Computed values

## free-standing ZrO2 slab (parent phase: tetragonal P42/nmc, orientation: (110), cation layers: 6), indices for (a, b, c) = (3.6, 3.6, 5.2) Å, 1 H2O(ads) per 26 Å² on each side
r2SCAN+rVV10 results
remark: not checked against measurements; it may have no barrier to the lower form; sensitive to the arrangement of H; only metastable
avg. bond length (cation layer no. 1 from the higher-vacuum-level surface): 2.128 angstrom
avg. bond length (cation layer no. 2 from the higher-vacuum-level surface): 2.168 angstrom
avg. bond length (cation layer no. 3 from the higher-vacuum-level surface): 2.150 angstrom
avg. bond length (cation layer no. 4 from the higher-vacuum-level surface): 2.158 angstrom
avg. bond length (cation layer no. 5 from the higher-vacuum-level surface): 2.150 angstrom
avg. bond length (cation layer no. 6 from the higher-vacuum-level surface): 2.142 angstrom

## Pca2_1 Hf0.5Zr0.5O2 (111) slab in vacuum (2 cation layers), polar axis along c, alternating Hf and Zr planes, clean surfaces
r2SCAN+rVV10 results
remark: not checked against measurements
layer-averaged bond length for cation layer 1 (layer 1 at the positive polar face): 2.114 angstrom
layer-averaged bond length for cation layer 2 (layer 1 at the positive polar face): 2.112 angstrom